* Mg-Sc-Zn compound MgSc2Zn (No. 99), (110) facet, 11.1 Å film: HSEsol electronic density of states near the Fermi level (within about 0.2 eV) 0.709 states/eV per atom
* Sr-Pt-Pd-Al compound Sr2Pt3PdAl4 (No. 115), neutral vacant Sr site (Va_Sr), 30-atom cell, from the pure elements: MACE-MPA-0 (machine-learned potential) E_form 2.92 eV
* Ni-Cu compound NiCu (No. 62), (100) facet, 7.0 Å film: DFT (r2SCAN) electronic density of states near the Fermi level (within about 0.2 eV) 0.692 states/eV per atom, degree of spin polarisation around EF -54.64 %, max. atomic spin moment ms 0.867 μ_B
* Ga6AsSb5 (No. 5), neutral Sb-on-Ga antisite (Sb_Ga) (site 3 of 3), 36-atom cell: DFT (r2SCAN) computed HOMO-LUMO gap 0.000 eV
* La-Ir-Cu compound La4Ir3Cu (No. 25), neutral vacant La site (Va_La) (next to 4 Cu and 3 Ir), 32-atom cell, from the pure elements: DFT (r2SCAN) E_form 3.16 eV
* calcium monoaluminate (No. 11), substitutional Sc impurity at the Ca site (Sc_Ca), 1 in 4: DFT (r2SCAN) computed widest band gap in the vicinity of the Fermi level 4.680 eV, computed HOMO-LUMO gap 0.430 eV
* LiNbO3-type zinc tin trioxide (No. 161), substitutional Sc impurity at the Sn site (Sc_Sn), 1 in 8: hybrid DFT (HSE06) (remark: doubtful: it includes the strain energy of another functional's geometry) ΔE_sub -2.24 eV
* IrPtTe6 (iridium platinum telluride) (No. 148), (10-10) facet, 9.4 Å film: DFT (r2SCAN) electronic density of states near the Fermi level (within about 0.2 eV) 0.458 states/eV per atom
* Ti3Ir2Ge3 (P-62m), Si substituting for Ge, 1 in 9: BLYP (remark: doubtful: it includes the strain energy of another functional's geometry) ΔE_sub -0.17 eV
* LaCrS3 (lanthanum chromium sulfide) (No. 62), (001) facet, 6.5 Å film: optB88-vdW ionization energy 4.67 eV
* Mg-Fe-Ir compound MgFeIr2 (No. 225), (110) facet, 4.3 Å film: hybrid DFT (HSE06) (remark: doubtful) work function 4.14 eV
* nickel(II) aluminate (No. 227), substitutional Ge impurity at the Al site (Ge_Al), 1 in 16: DFT (PBEsol) ΔE_sub 3.65 eV
* berndtite (stannic sulfide) (No. 164): DFT (LDA) computed widest band gap in the vicinity of the Fermi level 1.292 eV, computed HOMO-LUMO gap 1.292 eV; vs observed: band gap 2.2 eV (298 K, direct)
* 8H-zinc monosulfide (No. 186), substitutional I impurity at the S site (I_S) (site 4 of 4), 12.5% I: hybrid DFT (HSE06) (remark: doubtful) total spin moment per cell 0.250 μ_B, max. atomic spin moment ms 0.053 μ_B
* K2CdGeO4 (No. 82): SevenNet-0 (machine-learned potential) (remark: doubtful: it relaxed to a cell whose proportions differ from the given one's by over 8%) softest optical mode frequency at q = 0 (negative if unstable) 65.57 cm⁻¹
* Ag2V2TiS6 (silver vanadium titanium sulfide) (No. 12): PET-MAD-S 1.6 (machine-learned potential) formation energy -0.95 eV atom⁻¹
* In4NP2As (Cm), (010) surface, 4.0 Å film: DFT (r2SCAN) computed minimum direct energy gap 2.089 eV
* NaLiBe2P2 (sodium lithium beryllium phosphide) (No. 164), (11-20) facet, 7.3 Å film: DFT (PBEsol) conduction band minimum below the vacuum level 3.17 eV
* Cs2CaCl2I2 (No. 139), (100) facet, 10.8 Å film: GAM conduction band minimum below the vacuum level 1.70 eV
* Ag6InAl (R-3): MS0 electronic density of states near the Fermi level (within about 0.4 eV) 0.261 states/eV per atom
* CuClI (No. 2): DFT (LDA) electronic density of states near the Fermi level (within about 0.2 eV) 0.591 states/eV per atom
* KCaClBr2 (Cmcm), (110) surface, 12.1 Å film: HISS+SOC conduction band minimum below the vacuum level 1.96 eV
* Nb3Al2C (niobium aluminum carbide) (No. 213), substitutional Ca impurity at the Nb site (Ca_Nb), 1 in 12: DFT (PBEsol) ΔE_sub 2.55 eV
* FeCo4Ni4 (I4/mmm), (001) surface, 3.5 Å film: DFT (LDA) (remark: doubtful) electronic density of states near the Fermi level (within about 0.2 eV) 1.687 states/eV per atom, degree of spin polarisation around EF -72.38 %
* Ti2Pt9Ge (titanium platinum germanide) (No. 123), neutral vacant Ti site (Va_Ti), 24-atom cell: DFT (PBEsol) electronic density of states near the Fermi level (within about 0.4 eV) 0.541 states/eV per atom
* Ti3B4 (titanium boride) (No. 12), substitutional Au impurity at the Ti site (Au_Ti) (7-fold site), 1 in 15: optB88-vdW (remark: doubtful: it includes the strain energy of another functional's geometry) ΔE_sub 2.66 eV
* CdO (P63/mmc), (11-20) surface, 9.6 Å film: DFT (PBEsol) ionization energy 5.40 eV
* rock-salt HgTe (Fm-3m): hybrid DFT (HSE06) computed energy band gap 0.00 eV; vs observed: HgTe (zincblende, F-43m): band gap 0.0 eV (298 K, zero-gap, direct)
* Hf3VO8 (hafnium vanadium oxide) (No. 12), substitutional F impurity at the O site (F_O) (site 3 of 3), 1 in 32: DFT (r2SCAN) lattice parameter a 9.500 Å, cell length b 6.342 Å, c lattice constant 4.765 Å, mean dopant-site bond length (CN = 3) 2.238 Å, relative change in mean atomic volume 0.850 %
* caesium uranyl chloride (No. 12), neutral vacant U site (Va_U), 36-atom cell, from the pure elements: AM05 (remark: doubtful: it includes the strain energy of another functional's geometry) E_form 13.90 eV
* Cu2Sb2S5, substitutional Sn impurity at the Sb site (Sn_Sb) in a sheet, 1 in 8: N12 (remark: doubtful: it includes the strain energy of another functional's geometry) ΔE_sub -0.47 eV
* Sc-Hf-Ru compound Sc2HfRu3 (No. 123), (101) facet, 6.0 Å film: hybrid DFT (HSE06) (remark: doubtful: it includes the strain energy of another functional's geometry) surface energy σ 2.49 J/m²